First-principles data

r2SCAN+rVV10 run on monoclinic AgTe2S (Cm) finished: resistivity times mean free path along worst axis = 121 ×10⁻¹⁶ Ω m²
r2SCAN+U run on trigonal Ba3Fe2InO9 (P-3m1) finished: resistivity times mean free path along worst axis = 81.8 ×10⁻¹⁶ Ω m², spin polarisation of current = 98 %